First-principles data

Q: What does transition-state theory on r2SCAN+rVV10 give for the reaction [C2F3O2]* + Mo(CO)6 → [C2F3O2]Mo(CO)5* + CO at a full inhibitor layer of CF3COOH (bound by CF3COOH + OH* → C2O2F3* + H2O; 3.4 per nm²) on amorphous SiO2 with 4.1 OH per nm² (1.45 nm² cell, gas at 10 Pa) (remark: not checked against measurements; an unconfirmed saddle; one patch of a glass that a learned potential made; the slab has a lower form; with estimated vibrations)?
A: The Arrhenius activation energy E_a with the adsorbed state as initial state, T = 250 °C is 1.41 eV, the base-10 logarithm of the Arrhenius A factor for reaction from the adsorbed precursor state in s⁻¹ at 250 °C is 12.8, the lg(k/s⁻¹) for the reaction starting from the adsorbed state, 250 °C is -0.8, the log10(k_rev/s⁻¹) at 250 °C is 9.0 and the log10 of the reaction probability per surface collision at 250 °C is -12.3.